DFT results

Crystal & Case & Functional & Substitution energy [eV] \\
\hline
monoclinic fergusonite LuNbO$_{4}$ & Sr on the Lu site, 1 in 4 & MACE-MPA-0+D3(BJ) (machine-learned potential) & 3.77 \\